{"compound": "Ba2Ge(010) surface", "space_group": "Pnma", "system": "film thickness 10.9 Å", "method": "DFT-PBE", "E_vac − E_VBM [eV]": 2.2}
{"compound": "MoSSe", "space_group": "Pm", "system": "freestanding sheet, 1L", "method": "HSE06@PBE", "remark": "doubtful", "E_vac − E_VBM [eV]": 6.1}
{"compound": "zinc-blende ZnSe", "space_group": "F-43m", "system": "(110) surface, 8.0 Å film", "method": "DFT-PBE", "E_vac − E_VBM [eV]": 5.8, "expt.": "ionisation energy 6.82 eV ((110) face, photothreshold)"}
{"compound": "ordered Sn0.5Ge0.5Se1.5S0.5", "system": "freestanding sheet", "method": "HSE03", "E_vac − E_VBM [eV]": 6.3}
{"compound": "AlNbO4(010) surface", "space_group": "Pbcn", "system": "film thickness 5.6 Å", "method": "r2SCAN+D3(BJ)", "E_vac − E_VBM [eV]": 7.8}
{"compound": "B3PN2", "system": "freestanding sheet", "method": "DFT (LDA)", "E_vac − E_VBM [eV]": 4.8}
{"compound": "ordered GaSe0.5S0.5", "system": "freestanding sheet", "method": "DFT-PBE", "E_vac − E_VBM [eV]": 6.0}
{"compound": "ordered AlP0.5As0.5(11-20) surface", "space_group": "R3m", "system": "film thickness 5.9 Å", "method": "PBE+D3", "E_vac − E_VBM [eV]": 5.4}